DFT results

In experiments on CaGeO3 (Pnma), the density is 5.17 g/cm³ (perovskite). CaGeO$_{3}$ perovskite (#62) was studied in r²SCAN, where its density equals 5.15 g/cm³, its energy above competing phases equals 65 meV/atom and its cohesive energy equals 5.37 eV/atom.
Within Boltzmann equation in PET-MAD, on a structure that the potential relaxed and DFT didn't, Mo$_{2}$O$_{3}$ (#167) (temperature: 300) is found to have a mean width of the phonons, as a share of their frequency, at 300 K by the Boltzmann equation in a learned potential of 0.86 %, a share of the lattice thermal conductivity that is tunnelling between modes at 300 K by the Boltzmann equation in a learned potential of 1.17 %, a share of the heat-carrying phonons' scattering that is by four-phonon collisions at 300 K by the Boltzmann equation in a learned potential of 3.0 % and a free path beyond which half of the heat is carried at 300 K by the Boltzmann equation in a learned potential of 60.7 nm.
Fe$_{3}$Pt$_{4}$Ag (#123) was studied in phonons alone in PBEsol, with the spins held in order, at 300 K, where its phonon-limited mean free path of electrons at 300 K equals 28.9 nm and its phonon-limited resistivity at 300 K equals 5.08 μΩ cm.
Within r²SCAN, the (20-21) surface of Ta2Fe3Ge (P63/mmc) is found to have a surface energy of 2.6 J/m2.
The (22-3) surface of Be5Te3Se2 (C2) was studied in r²SCAN+rVV10, where its surface energy equals 0.6 J/m2.
AgCd$_{2}$GaSe$_{2}$S$_{2}$ (#8) was studied in r²SCAN+rVV10, where its lattice thermal conductivity in its best direction at 300 K by the Boltzmann equation in r2SCAN equals 1.19 W/(m K).
the Sc$_{3}$As$_{2}$Te(110) surface (#139) was studied in r²SCAN, where its work function equals 3.6 eV.
Li$_{3}$CaGa$_{2}$ (#63) was studied in GGA-PBEsol, where its bulk modulus equals 31 GPa.
Ba$_{3}$Mo$_{2}$O$_{7}$ (#139) was studied in GGA-PBEsol, where its shear modulus equals 65 GPa and its Young's modulus equals 170 GPa.
Y$_{4}$Ni$_{2}$InB$_{6}$ (#166) was studied in r²SCAN, with independent particles, where its film's extinction coefficient k at 248 nm equals 1.87 and its film's refractive index n at 248 nm equals 1.84.
Co$_{2}$Ge (#62) was studied in r²SCAN, where its net moment equals 0.6 μB/atom.
Cu$_{3}$TaTe$_{2}$S$_{2}$ (#35) was studied in r²SCAN, where its density equals 6.09 g/cm³, its energy above competing phases equals 5 meV/atom and its cohesive energy equals 4.28 eV/atom.
Fe$_{3}$AlC (#166) was studied in r²SCAN+DMFT at 600 K with a fixed double counting, paramagnetic, with an assumed rate for phonons (remark: with mostly assumed scattering), where its resistivity at 600 K by DMFT equals 97 μΩ cm.
Within r²SCAN, the Sr$_{2}$PtZn$_{3}$(111) surface (#69) is found to have a work function of 3.0 eV.
Ti5Tc3 (P4/mmm) was studied in r²SCAN (remark: the magnetic order is undecided), where its largest atomic moment equals 0.49 μB, its magnetisation equals 0.21 T, its size of the spin polarisation at Fermi level equals 21 % and its lead of parallel spins over the best other order equals 2 meV per magnetic atom.
LiCoN (#62) was studied in r²SCAN, where its volume equals 10 Å³/atom.
Cu$_{2}$ZrSe$_{2}$S (#12) (temperature: 600, bands: hse06, doping: 19) was studied in Boltzmann transport at a constant relaxation time (r²SCAN's bands fitted to HSE06's, with spin-orbit coupling), where its Seebeck coefficient with 10¹⁹ electrons per cm³ at 600 K from the bands alone equals -398 μV/K, its conductivity mass with 10¹⁹ electrons per cm³ at 600 K equals 0.85 mₑ, its complexity factor with 10¹⁹ electrons per cm³ at 600 K equals 1.5, its peak power factor with electrons at 600 K for 10 fs equals 16.1 μW/(cm K²), its peak power factor with electrons at 600 K for 10 fs along the best axis equals 39.6 μW/(cm K²) and its ratio of the best axis's peak power factor with electrons at 600 K to the worst axis's at that doping equals 24.3.
SrAlSi (P-6m2) was studied in r²SCAN, where its net moment equals 0.0 μB/atom.
GaAl$_{2}$P$_{3}$ (#9) was studied in r²SCAN, where its electronic permittivity by r2SCAN equals 7.96.
Within r²SCAN, CaCdSeS (#156) is found to have a bulk modulus of 40 GPa.
Measurements on FeTiO3 (R-3) find a thermal conductivity of 2.38 W/(m K) (ilmenite, 293 K) and a thermal conductivity of 1.9 W/(m K) (ilmenite, 298 K, average of literature measurements, mostly 20-35 C). ilmenite FeTiO3 (R-3) was studied in r²SCAN (remark: without scattering by electrons or spins), where its lattice thermal conductivity along a at 300 K by the Boltzmann equation in r2SCAN equals 5.42 W/(m K), its lattice thermal conductivity along b at 300 K by the Boltzmann equation in r2SCAN equals 5.42 W/(m K), its lattice thermal conductivity along c at 300 K by the Boltzmann equation in r2SCAN equals 3.18 W/(m K), its mean lattice thermal conductivity with one isotope of each element at 300 K by the Boltzmann equation in r2SCAN equals 4.68 W/(m K) and its lattice thermal conductivity in its best direction at 300 K by the Boltzmann equation in r2SCAN equals 5.42 W/(m K).
Within Boltzmann equation in r²SCAN+rVV10, Li2SnSe3 (Cc) is found to have a share of the lattice thermal conductivity that is tunnelling between modes at 300 K by the Boltzmann equation in r2SCAN of 3.01 %, a ratio of the best direction's lattice thermal conductivity to the worst's at 300 K by the Boltzmann equation in r2SCAN of 1.57, a lattice thermal conductivity in its worst direction at 300 K by the Boltzmann equation in r2SCAN of 2.37 W/(m K), a mean width of the phonons, as a share of their frequency, at 300 K by the Boltzmann equation in r2SCAN of 1.82 % and a mean lattice thermal conductivity at 300 K by the Boltzmann equation in r2SCAN of 2.88 W/(m K).
Within r²SCAN, Tc$_{3}$Al$_{2}$ (#129) is found to have a calculated band gap of 0.0 eV.
Within r²SCAN, the (10-11) surface of Zr2PbC (P63/mmc) is found to have a surface energy of 1.6 J/m2.
Within r²SCAN, Zr$_{4}$CoAg (#123) is found to have a density of 7.36 g/cm³, an energy above competing phases of 4 meV/atom, a cohesive energy of 5.21 eV/atom and a states at Fermi level of 0.50 per eV per atom.
the Hf$_{2}$Au(103) surface (#139) was studied in r²SCAN, where its work function equals 4.1 eV.
Within r²SCAN, Zr$_{5}$C$_{4}$N (#166) is found to have a net moment of 0.0 μB/atom.
Within r²SCAN+rVV10, the (100) surface of In5As3S3 (Pmm2) is found to have a surface energy of 0.6 J/m2.
WC-type ZrSe was studied in r²SCAN, where its energy of formation equals -1.6 eV/atom.
Ca$_{3}$Pt$_{4}$Cd$_{8}$ (#225) was studied in GGA-PBEsol, where its energy of formation equals -0.5 eV/atom.
Within r²SCAN, cubic PbMn$_{7}$O$_{12}$ is found to have a shear modulus of 82 GPa and a Young's modulus of 218 GPa.
Within a fit to the RPA's screening (on r²SCAN's bands), MgZrO$_{3}$ (#161) is found to have an inverse range of the screening of 1.43 Å⁻¹.